Calculated properties

At the MS2 level, Sr at the Ca position in CaPd₆Bi (space group P4/mmm) (substituted fraction x = 1/4) (remark: doubtful: it includes the strain energy of another functional's geometry) shows a substitution energy E_sub of 0.78 eV.
At the vdW-DF3-opt1 level, Be at the Si position in fluorite-type CoSi₂ (substituted fraction x = 1/32) (remark: doubtful) shows a substitution energy E_sub of 1.01 eV.
At the HSE level, Ni at the Cu position (site 2 of 4) in ordered Sr₀.₂₅Ca₀.₇₅Cu (space group P3m1) (substituted fraction x = 1/16) (remark: doubtful: it includes the strain energy of another functional's geometry) shows a substitution energy E_sub of 0.05 eV.
According to HSE, Ni at the Pt position in Ir₃Pt (space group I4/mmm) (substituted fraction x = 1/8) has a substitution energy E_sub of 0.09 eV.